compound  space group  theory  refractive index at 589 nm with excitons
Br1 Cd2 Cl1 F4 Na2  I4mm  HSE06+BSE  1.766